Computed values

gas-phase reaction Ta(NMe2)2 → Ta(NMe2) + NMe2 | a collision-limit estimate on r2SCAN-D4//PBE0-D3(BJ) (remark: not checked against measurements) | common logarithm of an upper bound on the high-pressure-limit rate constant in s⁻¹ at 200 °C: -22.4 | common logarithm of an upper bound on the high-pressure-limit rate constant in s⁻¹ at 300 °C: -15.1 | common logarithm of an upper bound on the high-pressure-limit rate constant in s⁻¹ at 400 °C: -9.9
Pbcn Hf0.5Zr0.5O2 (010) slab in vacuum (8 cation layers), indices in the a, b, c = 4.9, 5.7, 5.2 Å setting, Hf/Zr alternating plane by plane, adsorbate-free | one-shot HSE06 on r2SCAN+rVV10 orbitals and geometries (remark: not checked against measurements; the k-mesh can miss a band edge) | ionization energy of the surface with the higher vacuum level: 8.03 eV | ionisation energy on the lower-vacuum-level side: 7.55 eV | χ (face with higher E_vac): 3.08 eV | electron affinity (EA) on the lower-vacuum-level side: 2.60 eV | computed band gap (counting any surface states): 5.0 eV
unmodified copper (100), ordered monolayer of the alkyne C14H26 (R-C≡CH → RCC* + ½ H2, R = dodecyl), 4.51 molecules/nm², 2 per cell | rev-vdW-DF2 (remark: this kind of calculation missed its lab check; such changes were mostly too negative) | ΔΦ: -1.74 eV
an N dangling bond (backed by two Al and one Ga) near the interface of Si3N4 on the polar faces of Al0.25Ga0.75N, 0.8 Å into the Al0.25Ga0.75N from interface 2, the N face, (000-1), of Al0.25Ga0.75N against Si3N4, total charge +1, reaction: N-H + H on an anion → bare N + H2 | r2SCAN meta-GGA (remark: one path at one site in one model; not checked against measurements) | reactant-state energy relative to the separated neutral dangling bond, H2 gas molecule and hole at the top of the Al0.25Ga0.75N valence band: -5.19 eV